Computed values

GeLi2O3 (Cmc21), (110) face, 4.8 Å film by PBE (remark: doubtful: it includes the strain energy of another functional's geometry) → surface energy 0.8 J/m²